{"compound": "dried amorphous SiO2, with strained, exposed Si and 1.4 free OH per nm²", "system": "C atom (bonded to 2 H, C and Ru, and to Si of the surface) of intact adsorbed (2,4-dimethylpentadienyl)(ethylcyclopentadienyl)ruthenium, coverage 0.69 per nm²", "method": "r²SCAN ΔSCF on r²SCAN+rVV10 geometries", "remark": "not checked against measurements; one small patch, and a learned potential made the glass; the surface is metastable, as it has a lower form", "core-level C 1s binding-energy shift (relative to C bonded to 2 H, C and Ru in gaseous Ru(EtCp)(dmpd)) [eV]": 1.86, "initial-state part of the C 1s shift (relative to C bonded to 2 H, C and Ru in gaseous Ru(EtCp)(dmpd)) [eV]": 2.34, "final-state (screening) part of the C 1s shift (relative to C bonded to 2 H, C and Ru in gaseous Ru(EtCp)(dmpd)) [eV]": -0.48}